Simulation summary

Formula & Space group & System & Theory & Result & observed \\
\hline
Sc$_3$GaAlN$_5$ & R3m & - & DFT (PBE) & orientationally averaged effective hole mass (harmonic average) 0.659 m₀; shear modulus (VRH average) 120.0 GPa; Young's modulus E in the Hill approximation 301.9 GPa; elastic modulus C$_{11}$ 414.1 GPa; elastic modulus C$_{12}$ 123.6 GPa & - \\
rock-salt TaC & - & - & LAK & electronic density of states near the Fermi level (within about 0.2 eV) 0.301 states/eV per atom; Fermi velocity averaged over the Fermi surface 10.18 10⁵ m/s; shear modulus (VRH average) 227.7 GPa; Young's modulus E in the Hill approximation 555.5 GPa; elastic modulus C$_{11}$ 730.5 GPa; elastic modulus C$_{12}$ 130.6 GPa & shear modulus 221 GPa, Young's modulus 550 GPa, C11 550 GPa (B1, single crystal, neutron data), C12 150 GPa (B1, single crystal, neutron data) \\
SrPbTi$_2$O$_6$ & P4/mmm & -2% isotropic strain within the (001) plane & DFT-LDA & volume per atom 11.3 Å^3/atom & - \\
HgZnSe2 & P63mc & - & DFT (PBEsol) & bulk modulus B$_0$ 56 GPa & - \\
Si2N2O & Cmc21 & +2.4% biaxial strain in the (010) plane, other dimensions held & mBJ & electron effective mass m* 0.47 m₀ & - \\
LaTiO$_2$S & P4/mmm & - & MACE-MPA-0 (machine-learned potential) & elastic modulus C$_{44}$ 26.18 GPa; Poisson's ratio from the Hill-averaged bulk and shear moduli 0.342; aggregate compressional wave velocity V$_P$ 6.338 km s⁻¹; polycrystalline shear wave velocity 3.107 km s⁻¹; Θ$_D$ (elastic) 419.9 K & - \\
TaNb$_2$VO$_{10}$ & Pm & ε_[100] = -1%, uniaxial & DFT (PBEsol) & longest Ta–neighbour distance in the first coordination sphere 2.175 Å; average transverse strain 0.187 % & - \\
In$_6$P$_4$SbAs & Pm & - & DFT (PBEsol) & a-axis lattice constant 7.376 Å; b 4.253 Å; lattice parameter c 10.43 Å; calculated density 5.123 g/cm3; mean nearest-neighbor separation 2.573 Å; conventional unit cell angle β 90.06 degrees & - \\